Relaxed structures from a DFT study of an ordered monolayer of the phosphonic acid C6H7O3P (R-PO(OH)2 → RPO3* + H2, R = phenyl) on bare NiAl(110)

They can include metastable forms, forms that only their symmetry keeps from distorting, and reference structures, such as a clean host or a free molecule. Many lattices were held, and may come from another functional. Learned potentials proposed many of the starting structures, and made any amorphous part.

A slab (16 Al, 12 C, 10 H, 16 Ni, 6 O and 2 P atoms), relaxed in rev-vdW-DF2 with the first 16 atoms held:
62
Lattice="5.7149 0 0 0 8.0821 0 0 0 30" pbc="T T F"
Al 1.429 0 1
Al 4.286 0 1
Ni 0 2.021 1
Ni 2.857 2.021 1
Al 1.429 4.041 1
Al 4.286 4.041 1
Ni 0 6.062 1
Ni 2.857 6.062 1
Ni 0 0 3.021
Ni 2.857 0 3.021
Al 1.429 2.021 3.021
Al 4.286 2.021 3.021
Ni 0 4.041 3.021
Ni 2.857 4.041 3.021
Al 1.429 6.062 3.021
Al 4.286 6.062 3.021
Al 1.427 4.06 4.949
Al 4.284 0.018 4.952
Al 4.3 4.004 5.026
Al 1.442 8.044 5.026
Ni 0.046 2.008 5.151
Ni 2.787 2.017 5.184
Ni 2.902 6.05 5.156
Ni 5.649 6.058 5.186
Ni 5.667 0.015 6.839
Ni 0.108 4.039 6.847
Ni 2.805 4.058 6.837
Ni 2.959 8.069 6.853
Al 4.238 2.029 7.181
Al 1.383 6.079 7.206
Al 1.414 1.883 7.641
Al 4.271 5.941 7.625
O 0.758 3.356 8.74
O 3.632 7.401 8.769
O 4.173 2.376 9.029
O 1.341 6.429 9.058
O 4.506 4.931 9.221
O 1.646 0.905 9.25
P 5.098 3.529 9.487
P 2.26 7.596 9.515
H 1.52 4.541 11.126
H 4.404 6.381 11.061
C 5.399 3.392 11.24
C 2.553 7.483 11.278
H 3.624 2.214 11.634
H 0.759 0.508 11.791
C 0.823 4.011 11.782
C 3.688 6.816 11.763
C 4.502 2.702 12.067
C 1.633 8.054 12.172
C 3.893 6.711 13.14
C 1.056 3.94 13.155
C 4.744 2.638 13.441
H 4.779 6.189 13.513
C 1.846 7.944 13.546
H 1.944 4.419 13.576
C 0.159 3.256 13.983
C 2.973 7.272 14.03
H 4.046 2.096 14.084
H 1.13 0.309 14.239
H 0.346 3.203 15.059
H 3.137 7.189 15.108

A slab (16 Al, 12 C, 10 H, 16 Ni, 6 O and 2 P atoms), relaxed in rev-vdW-DF2 with the first 16 atoms held:
62
Lattice="5.7149 0 0 0 8.0821 0 0 0 30" pbc="T T F"
Al 1.429 0 1
Al 4.286 0 1
Ni 0 2.021 1
Ni 2.857 2.021 1
Al 1.429 4.041 1
Al 4.286 4.041 1
Ni 0 6.062 1
Ni 2.857 6.062 1
Ni 0 0 3.021
Ni 2.857 0 3.021
Al 1.429 2.021 3.021
Al 4.286 2.021 3.021
Ni 0 4.041 3.021
Ni 2.857 4.041 3.021
Al 1.429 6.062 3.021
Al 4.286 6.062 3.021
Al 4.276 0.002 4.956
Al 1.419 4.039 4.956
Al 1.452 0.001 5.054
Al 4.31 4.039 5.054
Ni 2.856 6.061 5.142
Ni 5.712 6.062 5.142
Ni 0 2.019 5.152
Ni 2.857 2.021 5.155
Ni 2.752 4.048 6.84
Ni 5.608 8.077 6.84
Ni 0.154 4.046 6.929
Ni 3.012 8.076 6.929
Al 1.398 1.97 7.257
Al 4.254 2.07 7.258
Al 4.245 6.005 7.255
Al 1.388 6.119 7.253
O 0.39 4.089 8.936
O 3.853 5.269 8.91
O 0.995 6.851 8.909
O 3.248 8.03 8.937
O 1.099 1.335 8.963
O 3.955 2.704 8.965
P 1.797 0.018 9.429
P 4.655 4.021 9.429
C 1.729 0.006 11.214
C 4.592 4.034 11.215
H 5.577 1.105 11.3
H 2.725 2.936 11.312
H 0.737 5.129 11.405
H 3.589 6.995 11.415
C 0.653 0.616 11.877
C 3.519 3.425 11.884
C 5.618 4.662 11.938
C 2.752 7.462 11.943
C 0.605 0.601 13.272
C 3.479 3.441 13.279
C 5.57 4.673 13.333
C 2.696 7.452 13.337
H 5.485 1.083 13.786
H 2.646 2.961 13.798
H 0.656 5.159 13.894
H 3.494 6.967 13.904
C 4.503 4.063 14.001
C 1.626 8.063 13.999
H 4.471 4.069 15.094
H 1.588 8.058 15.092

A slab (16 Al, 12 C, 10 H, 16 Ni, 6 O and 2 P atoms), relaxed in rev-vdW-DF2 with the first 16 atoms held:
62
Lattice="5.7149 0 0 0 8.0821 0 0 0 30" pbc="T T F"
Al 1.429 0 1
Al 4.286 0 1
Ni 0 2.021 1
Ni 2.857 2.021 1
Al 1.429 4.041 1
Al 4.286 4.041 1
Ni 0 6.062 1
Ni 2.857 6.062 1
Ni 0 0 3.021
Ni 2.857 0 3.021
Al 1.429 2.021 3.021
Al 4.286 2.021 3.021
Ni 0 4.041 3.021
Ni 2.857 4.041 3.021
Al 1.429 6.062 3.021
Al 4.286 6.062 3.021
Al 4.276 0.003 4.958
Al 1.42 4.037 4.959
Al 1.451 0.002 5.053
Al 4.309 4.038 5.053
Ni 2.854 6.061 5.136
Ni 5.712 6.061 5.136
Ni 0 2.019 5.154
Ni 2.858 2.021 5.154
Ni 2.754 4.048 6.843
Ni 5.611 8.073 6.842
Ni 0.15 4.049 6.931
Ni 3.008 8.071 6.932
Al 4.244 6.006 7.242
Al 1.385 6.115 7.244
Al 1.401 1.978 7.252
Al 4.259 2.06 7.251
O 0.362 4.12 8.948
O 3.79 5.226 8.865
O 0.937 6.889 8.873
O 1.11 1.365 8.964
O 3.969 2.669 8.965
O 3.221 8 8.95
P 1.768 0.027 9.423
P 4.624 4.009 9.421
C 1.662 0.007 11.206
H 5.504 1.1 11.245
C 4.516 4.042 11.203
H 2.65 2.937 11.251
H 0.65 5.144 11.44
H 3.519 7.002 11.453
C 0.569 0.618 11.842
C 3.426 3.432 11.844
C 5.518 4.677 11.951
C 2.67 7.47 11.96
C 0.493 0.613 13.235
C 3.346 3.454 13.237
C 5.429 4.696 13.344
C 2.584 7.47 13.353
H 5.361 1.097 13.728
H 2.5 2.973 13.734
H 0.496 5.189 13.926
H 3.372 6.992 13.94
C 1.501 0.003 13.989
C 4.346 4.084 13.984
H 1.442 0.009 15.08
H 4.284 4.093 15.076

A slab (20 Al, 12 C, 10 H, 20 Ni, 6 O and 2 P atoms), relaxed in rev-vdW-DF2 with the first 20 atoms held:
70
Lattice="-8.5724 8.0821 0 -2.8575 -4.0411 0 0 0 30" pbc="T T F"
Ni -2.857 -2.02 1
Al -4.286 0 1
Al -1.429 0 1
Ni -8.572 2.021 1
Ni -5.715 2.021 1
Ni -2.858 2.021 1
Al -10.001 4.041 1
Al -7.144 4.041 1
Al -4.286 4.041 1
Ni -8.572 6.062 1
Al -4.286 -2.021 3.021
Al -1.429 -2.021 3.021
Ni -5.715 0 3.021
Ni -2.857 0 3.021
Ni 0 0 3.021
Al -7.144 2.021 3.021
Al -4.286 2.021 3.021
Ni -8.572 4.041 3.021
Ni -5.715 4.041 3.021
Al -7.144 6.062 3.021
Ni -2.729 -1.962 5.003
Al -1.376 0.098 5.034
Ni -8.581 1.958 5.021
Ni -2.976 1.961 5.043
Al -7.19 4.033 5.007
Ni -5.69 2.012 5.092
Al -9.997 4.02 5.059
Al -4.27 4.02 5.086
Ni -8.616 6.078 5.107
Al -4.342 -0.136 5.175
Ni -4.159 -2.038 6.922
Ni -5.884 4.048 6.918
Ni -2.669 0.016 6.963
Ni -8.603 4.036 6.983
Ni -8.56 8.045 7.001
Al -7.223 2.003 7.086
Al -4.361 1.706 7.185
Al -7.165 6.065 7.189
Al -1.496 -2.075 7.505
O -5.919 0.997 8.228
O -4.632 3.121 8.39
P -6.391 -0.166 9.183
Al -1.659 1.294 9.155
O -9.596 6.195 9.316
O -5.299 -1.124 9.612
H -6.285 4.578 9.94
O -2.515 0.013 10.128
O -3.218 -2.455 10.386
P -2.056 -1.447 10.381
C -7.085 0.588 10.636
C -5.604 4.867 10.748
H -5.135 0.756 11.573
C -6.208 0.95 11.672
C -6.102 5.46 11.908
C -1.369 -1.518 12.04
H -9.688 4.411 11.997
H -7.173 5.642 12.002
H -1.524 0.61 12.376
C -9.595 5.323 12.595
C -1.261 -0.353 12.814
C -6.718 1.535 12.829
C -8.093 1.758 12.948
H -6.042 1.811 13.641
H -8.497 2.19 13.866
C -9.138 5.256 13.911
C -0.806 -0.43 14.131
H -8.868 4.291 14.343
H -0.717 0.482 14.726
C -9.031 6.417 14.681
H -8.679 6.357 15.713

A slab (20 Al, 12 C, 10 H, 20 Ni, 6 O and 2 P atoms), relaxed in rev-vdW-DF2 with the first 20 atoms held:
70
Lattice="-8.5724 8.0821 0 -2.8575 -4.0411 0 0 0 30" pbc="T T F"
Ni -2.857 -2.02 1
Al -4.286 0 1
Al -1.429 0 1
Ni -8.572 2.021 1
Ni -5.715 2.021 1
Ni -2.858 2.021 1
Al -10.001 4.041 1
Al -7.144 4.041 1
Al -4.286 4.041 1
Ni -8.572 6.062 1
Al -4.286 -2.021 3.021
Al -1.429 -2.021 3.021
Ni -5.715 0 3.021
Ni -2.857 0 3.021
Ni 0 0 3.021
Al -7.144 2.021 3.021
Al -4.286 2.021 3.021
Ni -8.572 4.041 3.021
Ni -5.715 4.041 3.021
Al -7.144 6.062 3.021
Al -1.382 0.047 4.942
Ni -8.62 2.005 5.015
Al -7.149 4.021 5.006
Al -4.318 4.02 5.017
Ni -2.815 -1.965 5.079
Ni -5.724 1.968 5.07
Ni -2.853 2.03 5.098
Al -10 4.058 5.062
Al -4.268 -0.029 5.171
Ni -8.567 6.077 5.15
Ni -0.06 0.04 6.925
Ni -2.464 0.238 6.92
Ni -5.774 4.019 6.949
Ni -8.518 4.082 6.908
Ni -5.944 -0.031 6.975
Al -7.222 2.036 7.113
Al -4.319 1.984 7.208
Al -1.535 -2.011 7.349
Al -7.095 6.121 7.383
O -4.829 0.812 8.601
Al -1.3 0.868 9.075
O -9.71 5.79 9.127
O -7.221 6.22 9.219
O -3.896 -1.428 9.36
P -4.128 0.029 9.769
H -7.019 -0.082 9.925
P -8.57 6.45 9.951
O -2.814 0.725 10.12
O -0.274 -0.134 10.195
H -8.345 3.659 10.626
C -6.621 -0.04 10.945
C -5.24 0.083 11.164
C -8.494 5.626 11.534
C -8.365 4.229 11.561
H -5.707 3.836 11.86
C -4.633 3.933 12.032
C -4.735 0.152 12.47
H -3.66 0.264 12.631
C -8.551 6.354 12.728
H -8.652 7.441 12.691
H -8.181 2.48 12.807
C -8.281 3.567 12.785
C -6.987 -0.048 13.335
C -5.614 0.09 13.553
C -8.324 4.295 13.979
C -8.463 5.685 13.951
H -4.817 3.937 14.183
H -5.223 0.149 14.571
H -8.257 3.772 14.937
H -8.499 6.253 14.883
